Simulation summary

- calcium magnesium iridium oxide Ca4MgIr3O14 (R-3m): r2SCAN (remark: the magnetic order is undecided) maximum on-site magnetic moment 0.63 Bohr magnetons, magnetisation μ_0M 0.23 T, absolute spin polarisation at the Fermi level 73 %, energy by which FM order is favored over the best competing order 0.7 meV per magnetic atom
- BaCsSi2NH6F22 (P1): G₀W₀@r2SCAN minimum over k of E_c(k) − E_v(k) in r2SCAN-based G0W0 10.62 eV, energy difference between the lowest direct and fundamental quasiparticle gaps (G₀W₀, r²SCAN starting point) 0.01 eV
- Fe-Co-Ga compound FeCo4Ga (C2/m): r2SCAN D_calc 8.71 g cm⁻³, E_hull (compound itself excluded from the hull) 55 meV/atom, cohesive energy 4.52 eV/atom, density of states at the Fermi energy 0.68 per eV per atom
- potassium ruthenium tantalum oxide K2RuTaO6 (Cmmm): HSE06 calculated electronic band gap 2.23 eV
- LiSbS2 (P-3m1): HSE06 calculated E_g (direct) 1.61 eV
- Mn-Rh-Be compound MnRhBe2 (Fm-3m): r2SCAN magnetization M 0.83 μ_B/atom
- yttrium vanadium manganese carbide Y2VMnC3 (C2/m): r2SCAN formation energy from the elements -0.43 eV/atom
- SnInMnCu3O6 (C2): r2SCAN+U D_calc 6.01 g cm⁻³, E_hull (compound itself excluded from the hull) 28 meV/atom